Simulation summary

NaCaCdInBr6 (R3) / r2SCANh / E_mix (ref. NaCa2InBr6 and NaCd2InBr6, both R3): 4.103 meV per atom